Computed values

Within HSE06+BSE, t-HfO₂ ((110) in-plane biaxial strain of +3%, no out-of-plane cell relaxation) is found to have a 589 nm refractive index with excitonic contributions included of 2.245. As measured, unstrained HfO2 (phase not stated) has a refractive index of 1.95 (infrared).
Li₂SiF₆ (space group P-31m) was studied in DFT-r2SCAN (remark: without LO-TO splitting), where its top zone-centre optical mode equals 704 cm⁻¹.
Within PBEsol+U, MgVO₃ (space group Cmcm) (uniaxially strained by -3% along [001]) is found to have a magnetic moment per atom of 0.2 Bohr magnetons per atom.
Within TASK, Cu₂SiS₂Te (space group Imm2) is found to have a conduction-band effective mass of 0.30 m_0.
Within MACE-MPA-0 (machine-learned potential), ordered In₀.₈Ga₀.₂P (space group I-4) (uniaxially strained by -3% along [100]) is found to have a minimum optical phonon frequency ω_min at the Γ point (imaginary modes negative) of 74.04 cm⁻¹.
SrPdCu₄ (space group P-6m2) was studied in DFT-PBEsol (remark: without LO-TO splitting), where its top zone-centre optical mode equals 249 cm⁻¹.
Within PET-OMAD-S (machine-learned potential), In₂Al₅As₆Bi (space group R3m) is found to have an average volume per atom of 25 Å^3/atom.
PdAu₂Zn₂ (space group R-3m) (ε_biax = -0.5% in the (0001) plane) was studied in DFT-r2SCAN, where its DOS near EF (about ±0.2 eV) equals 0.209 states/eV per atom, its strain-induced change in total energy equals 0.575 meV/atom and its avg. in-plane stress (+ = tension) equals -1.182 GPa.
ordered Cs₀.₅K₀.₅Br (space group R-3m) (pressure: 3 GPa) was studied in DFT-HSE06 (remark: without LO-TO splitting), where its top zone-centre optical mode equals 146 cm⁻¹.
Within LDA+U, KNa₂VO₄ (space group I-42m) is found to have a Hill-averaged shear modulus GH of 20.40 GPa, a Young's modulus (Voigt–Reuss–Hill average) of 54.23 GPa, a C11 of 120.4 GPa, a C12 of 29.52 GPa and a C13 of 39.03 GPa.
CH₂ClF (space group P2₁) (pressure: 1 GPa) was studied in HLE16, where its calculated band gap equals 7.0 eV.
Within optB88-vdW, ordered In₀.₅Ga₀.₅Sb₀.₅P₀.₅ (space group Cm) (remark: doubtful: it includes the strain energy of another functional's geometry) is found to have a mixing enthalpy with respect to Cm InGaP₂ and Cm InGaSb₂ of 44.47 meV/atom.